Calculated properties

formula  symmetry  case  theory  calculated bandgap [eV]
ScNiSn  F-43m  (110) slab, 10.8 Å thick layer  GGA-PBEsol  0.00